DFT results

The La-vacancy pair (La$_{\mathrm{Hf}}$–V$_{\mathrm{O}}$) in ordered Hf$_{0.5}$Zr$_{0.5}$O$_2$ (Pc, No. 7) (polar orthorhombic phase, Hf and Zr in alternate (001) planes, charge 0, spin 1/2, on the O site with 2 Hf and 1 Zr at a mean 2.11 Å, about C1 symmetry, nucleus: O with 2 Hf at 2.03 to 2.24 Å and 1 Zr at 2.15 Å, 4.02 Å from the atom with the most spin) was studied in PBEsol on HSE06 geometries, where its isotropic ¹⁷O hyperfine coupling a equals -5.90 MHz, its axial ¹⁷O hyperfine coupling b (A∥ = a + 2b) equals -1.65 MHz, its quadrupole coupling eQVzz/h of ¹⁷O equals 1.45 MHz and its net spin on the atom (in its Voronoi cell) equals 0.033 electrons.
Within r2SCAN on HSE06 geometries, the Ca-Hf pair (Ca$_{\mathrm{Al}}$–Hf$_{\mathrm{Al}}$) in corundum (aluminum oxide) (charge +2, spin 1, about C1 symmetry, nucleus: O with 4 Al at 1.87 to 2.20 Å and 1 O at 2.14 Å, with the most spin) (remark: in a test radical the isotropic part was over 25% off the all-electron value) is found to have an isotropic ¹⁷O hyperfine coupling a of -39.0 MHz and an axial ¹⁷O hyperfine coupling b (A∥ = a + 2b) of -39.0 MHz.
Within HSE06, the C-Na pair (C$_{\mathrm{Si}}$–Na$_{\mathrm{i}}$) in alpha-quartz silicon dioxide (P3$_2$21, No. 154) (charge 0, spin 1/2, about C1 symmetry, nucleus: O with 1 C at 1.37 Å, 1 Si at 1.65 Å and 1 Na at 2.77 Å, 1.37 Å from the atom with the most spin) is found to have an isotropic ¹⁷O hyperfine coupling a of -6.27 MHz, an axial ¹⁷O hyperfine coupling b (A∥ = a + 2b) of -16.3 MHz, a quadrupole coupling eQVzz/h of ¹⁷O of -9.10 MHz, a field-gradient asymmetry η of 0.48, a net spin on the atom (in its Voronoi cell) of 0.084 electrons and a net s spin on the atom (in its PAW sphere) of 0.001 electrons.
The Ca-Sn pair (Ca$_{\mathrm{Ga}}$–Sn$_{\mathrm{Ga}}$) in β-gallium(III) oxide (C2/m, No. 12) (charge +1, spin 1/2, on the Ga site with 6 O at a mean 2.00 Å and the Ga site with 6 O at a mean 2.00 Å, about C1 symmetry, nucleus: O with 3 Ga at 1.84 to 1.97 Å, 2.78 Å from the atom with the most spin) was studied in DD-PBE0 on HSE06 geometries, where its isotropic ¹⁷O hyperfine coupling a equals -14.4 MHz, its axial ¹⁷O hyperfine coupling b (A∥ = a + 2b) equals -11.2 MHz, its quadrupole coupling eQVzz/h of ¹⁷O equals 4.22 MHz and its net spin on the atom (in its Voronoi cell) equals 0.062 electrons.